HfZrO4 (Pmmn), (010) surface, 5.4 Å film by PBE => ionization potential 4.6 eV